First-principles data

According to r²SCAN+U, NiMn₂Ti₃(PO₄)₆ (#146) (at 300 K) has a cubic force at classical thermal amplitudes (% of harmonic) of 13, a four-phonon share of heat-carrying phonon scattering in per cent of 15 and a coherence contribution to lattice thermal conductivity in percent of 31.